VOF₃ [I4̄, no. 82] by r2SCAN+rVV10 -> density ρ 3.31 g/cm3, crystal binding energy relative to isolated atoms 4.97 eV atom⁻¹ [measured: VOF3 (phase not stated): density 2.459 g/cm³ (293 K, pycnometry)]
CoRhGe [Cmcm] by r²SCAN -> density ρ 9.92 g/cm3, signed distance to the hull of all other phases (positive above) 112 meV/atom, crystal binding energy relative to isolated atoms 4.94 eV atom⁻¹, density of states at the Fermi energy 0.56 per eV per atom
SrCr₂O₄ [Cmcm, no. 63] by r2SCAN+U -> calculated direct gap E_g^dir 2.67 eV
BaCrHO₂ [Amm2, no. 38] by r²SCAN -> density ρ 5.71 g/cm3, crystal binding energy relative to isolated atoms 4.81 eV atom⁻¹
MnTiI4 [C2/m] by r2SCAN+U+rVV10 -> density ρ 4.94 g/cm3, signed distance to the hull of all other phases (positive above) 0 meV/atom
RaSr₂Bi₂ [C2/c, no. 15] by r2SCAN+rVV10 -> density ρ 5.59 g/cm3, signed distance to the hull of all other phases (positive above) 95 meV/atom, crystal binding energy relative to isolated atoms 3.13 eV atom⁻¹
Ag₂TeBr₄ [P1̄, no. 2] by r2SCAN+rVV10 -> E_form -0.33 eV atom⁻¹
TiMoC₂ [R3̄m, no. 166] by GGA-PBE -> G-modulus 207 GPa, Young's modulus 504 GPa
Mg₄VO₅ [R3̄m, no. 166] by r²SCAN -> volume 9.4 Å^3/atom
Lu3Mg3Ga2B [P-62m], no spin by r²SCAN -> E_form -0.33 eV atom⁻¹
Na₂DyScSe₄ [R3̄m, no. 166] by LDA -> density ρ 5.21 g/cm3
Ti₂Ta₂VC₅ [I4/mmm, no. 139] by r²SCAN -> volume 10.4 Å^3/atom
ScIr₃B [Pm3̄m, no. 221] by r2SCAN, harmonic -> lowest Γ-point optical phonon frequency (r2SCAN, negative if imaginary) 100 cm⁻¹, highest Γ-point phonon frequency without LO-TO splitting (r2SCAN) 630 cm⁻¹, lowest r2SCAN phonon frequency at zone-boundary points q = G/2 (negative if imaginary) 78 cm⁻¹, r2SCAN imaginary soft-mode frequency (most negative value, 0 if none) 0 cm⁻¹, maximum phonon energy ħω_max (r²SCAN) 777 cm⁻¹, phonon DOS centroid (r2SCAN) 250 cm⁻¹
CsK2FeO4 [I-42m] by r2SCAN+U -> volume 20.1 Å^3/atom
MnCu [P4/nmm, no. 129] by r2SCAN+rVV10 -> highest magnetic moment on any atom 3.73 Bohr magnetons, J_s 0.02 T, magnitude of the spin polarization at the Fermi level 3 %, ferromagnetic stabilization energy relative to the lowest competing magnetic order -153.2 meV per magnetic atom
BiAsPoS₂ [P2₁/c, no. 14] by r2SCAN+rVV10 -> calculated band-gap energy 1.18 eV
Pb3Bi2Si3O12 [P21] by r²SCAN -> calculated band-gap energy 3.34 eV
Rb₂HgF₄ [I4/mmm, no. 139] by r²SCAN -> density ρ 5.15 g/cm3, crystal binding energy relative to isolated atoms 3.16 eV atom⁻¹
TaMnBe [Imma, no. 74] by r²SCAN -> net spin moment 0.00 μB per atom
USiB [Pnma] by r²SCAN -> volume 14.9 Å^3/atom
RbPbF3 [Pnma] by HSE06 -> calculated band-gap energy 5.39 eV
Cs₃AgTe₂ [Cmcm, no. 63] by GGA-PBE -> net spin moment 0.00 μB per atom
NaSbSe₂ [Cc, no. 9] by r2SCAN+rVV10 -> density ρ 4.62 g/cm3, signed distance to the hull of all other phases (positive above) 16 meV/atom, crystal binding energy relative to isolated atoms 3.07 eV atom⁻¹ [measured: NaSbSe2 (β, NaCl type, high-temperature modification, Fm-3m): density 4.68 g/cm³ (directly measured, not X-ray density)]
KInF₄ [Cmcm, no. 63] by r²SCAN -> density ρ 3.59 g/cm3, crystal binding energy relative to isolated atoms 4.05 eV atom⁻¹